Computed values

Crystal & Symmetry & System & Theory & net magnetization [Bohr magnetons per atom] & lab value \\
\hline
NaMn2InTe4 & I-42m & +3% uniaxial strain along [110] & GGA-PBE & 0.0 & - \\
TaVO4 & Cmmm & at 5 GPa & GGA-PBEsol & 0.3 & - \\
La3FeAl2O9 & Cmmm & +1.5% biaxial strain in the (001) plane & DFT-LDA & 0.3 & - \\
SrPbRu2O6 & I-42m & - & DFT-LDA & 0.3 & - \\
NiPt & P3m1 & spins ferromagnetic & revPBE & 0.5 & NiPt (disordered, Fm-3m): saturation moment per atom 0.25 μB (disordered, vibrating sample magnetometer) \\
Cu2FeNiO4 & P2/c & - & r²SCAN & 0.8 & - \\
rutile-type FeF2 & - & - & HSE03 & 0.0 & FeF2 (amorphous): saturation moment per atom 1.3 μB (film, approximate; saturated at high field, below 21 K, magnetization) \\
Mn7Zn5B3 & Pmma & - & GGA-PBE & 1.0 & - \\